Computed values

| Formula | Space group | Case | Functional | Result |
|---|---|---|---|---|
| Sn4CuPd | P4/mmm, No. 123 | uniaxial strain ε = +1.5% along [001] | PET-OMat-S (machine-learned potential) | elastic strain energy 0.413 meV atom⁻¹; uniaxial stress (tension positive) 0.363 GPa |
| AuBa2N | Cmcm, No. 63 | biaxially strained by +2% in the (001) plane | vdW-DF3-opt2 | elastic strain energy 4.808 meV atom⁻¹; half-trace of the in-plane stress tensor (compression negative) 1.437 GPa |
| Nb2SrBa3O9 | P6_3/mmc, No. 194 | biaxially strained by +3% in the (0001) plane | DFT (PBEsol) | elastic strain energy 14.24 meV atom⁻¹; half-trace of the in-plane stress tensor (compression negative) 4.687 GPa |
| antiperovskite SnCa3O | - | biaxially strained by +1.5% in the (110) plane | DFT (PBEsol) | elastic strain energy 3.886 meV atom⁻¹; half-trace of the in-plane stress tensor (compression negative) 2.018 GPa |